rutile TiO2 in P42/mnm, Co on Ti's site, charge +2, spin 3/2, about Cs symmetry, nucleus: Co with 6 O at 1.81 to 1.91 Å, part of the defect, 1.83 Å from the atom with the most spin; PBEsol on HSE06 geometries (remark: not checked against measurements; a lower, rearranged state exists); e²Qq/h (⁵⁹Co): 117 MHz